DFT results

DFT (LDA) predicts that Sc2InAl3Cd3O12 (space group Cm, no. 8) (on the lattice of Sc2InAl3Mg3O12) has a calculated band gap of 2.23 eV.

In experiments on YNbO4 (C2/c) at ambient pressure, the optical gap is 4.3 eV (luminescence excitation spectrum). vdW-DF predicts that YNbO4 (space group P-4m2, no. 115) (at 10 GPa) has a calculated band gap of 1.63 eV.

DFT-PBEsol gives La2AgCuSi2 (space group P-6m2) a calculated band gap of 0.00 eV.

vdW-DF2 gives In2GaAs2P5 (space group R3m, no. 160) a calculated band gap of 0.00 eV.

Measurements on unstrained ZnSe (wurtzite, P63mc) find a band gap of 2.8 eV. HSE06@PBE predicts that wurtzite ZnSe (space group P63mc) (+2% biaxial strain in the (0001) plane) has a calculated band gap of 2.02 eV.

DFT-PBE predicts that HfSnSi2O8 (space group Pmmm, no. 47) has a calculated band gap of 2.08 eV.

HSE06@PBE predicts that Ga2SiO5 (space group Pnma, no. 62) has a calculated band gap of 4.96 eV.

DFT-PBE predicts that a sheet of Hf4S3Te3Se2 has a calculated band gap of 0.00 eV.

As measured, Ba0.5Sr0.5TiO3 (alloy, Pm-3m) has an optical gap of 3.05 eV (film, spin-coated at 5500 rpm on Si(100), annealed 850 C, reflectance Tauc plot). PBE0 gives BaSrTi2O6 (space group P4/mmm, no. 123) (+1% uniaxial strain along [001]) a calculated band gap of 3.97 eV.

HSE06@PBE gives ZnCd5Te6 (space group P31m, no. 157) a calculated band gap of 1.46 eV.

PBE+D3(BJ) gives ScHS2 (space group Cmc21, no. 36) a calculated band gap of 1.10 eV.

DFT-PBEsol predicts that MgCd2Se3 (space group P21, no. 4) (+0.5% uniaxial strain along [010]) (remark: doubtful: it relaxed to a cell whose proportions differ from the given one's by over 8%) has a calculated band gap of 1.14 eV.